{"compound": "CsTl2I3", "space_group": "#164", "method": "HSE06", "remark": "without LO-TO splitting", "maximum zone-center phonon frequency (no LO-TO splitting) [cm^-1]": 78}
{"compound": "HfNi2Cu", "space_group": "#139", "method": "MACE-MPA-0 (machine-learned potential)", "remark": "without LO-TO splitting", "maximum zone-center phonon frequency (no LO-TO splitting) [cm^-1]": 199}
{"compound": "Cd2Mg4S5Se", "space_group": "R3m", "method": "PBE0", "remark": "without LO-TO splitting", "maximum zone-center phonon frequency (no LO-TO splitting) [cm^-1]": 397}
{"compound": "InSn", "space_group": "#123", "system": "[100] axis strained uniaxially by +2%", "method": "LDA", "remark": "doubtful: the k-mesh, or the interpolation on it, may be too coarse; without LO-TO splitting", "maximum zone-center phonon frequency (no LO-TO splitting) [cm^-1]": 93}
{"compound": "RbAuF6", "space_group": "#166", "system": "constrained to the CsAuF6 lattice", "method": "r2SCAN", "remark": "without LO-TO splitting", "maximum zone-center phonon frequency (no LO-TO splitting) [cm^-1]": 620}
{"compound": "PdAu5", "space_group": "#65", "method": "SevenNet-l3i5 (machine-learned potential)", "remark": "without LO-TO splitting", "maximum zone-center phonon frequency (no LO-TO splitting) [cm^-1]": 132}
{"compound": "CaAuF5", "space_group": "P-1", "system": "-1% biaxial strain in the (001) plane", "method": "PBEsol", "remark": "without LO-TO splitting", "maximum zone-center phonon frequency (no LO-TO splitting) [cm^-1]": 596}
{"compound": "Pt3Te2", "space_group": "#155", "method": "PBEsol", "remark": "without LO-TO splitting", "maximum zone-center phonon frequency (no LO-TO splitting) [cm^-1]": 187}
{"compound": "Mo3Pb", "space_group": "#223", "system": "constrained to the Mo3Sn lattice", "method": "r2SCAN", "remark": "without LO-TO splitting", "maximum zone-center phonon frequency (no LO-TO splitting) [cm^-1]": 229}
{"compound": "Rh3Ag2Sb", "space_group": "#164", "system": "(0001) biaxial strain, ε_∥ = +2.4%, ε_⊥ = 0", "method": "r2SCAN", "remark": "without LO-TO splitting", "maximum zone-center phonon frequency (no LO-TO splitting) [cm^-1]": 201}
{"compound": "Mn2RhB2", "space_group": "#65", "method": "r2SCAN", "remark": "without LO-TO splitting", "maximum zone-center phonon frequency (no LO-TO splitting) [cm^-1]": 788}
{"compound": "CuCd2GaSe4", "space_group": "#82", "method": "PET-MAD-S 1.6 (machine-learned potential)", "remark": "without LO-TO splitting", "maximum zone-center phonon frequency (no LO-TO splitting) [cm^-1]": 234}